## Ag2B3AsS8 [P-4]
r2SCAN results
calculated E_g (direct): 1.19 eV

## CuYAs2 [P2_1/m]
r2SCAN results
bulk elastic modulus: 92 GPa

## PbSn2BrF5 [Cm]
r2SCAN+rVV10 results
magnetic moment: 0.00 μB/atom

## LuNa3I6 [C2]
HSE06 results
calculated E_g (direct): 4.61 eV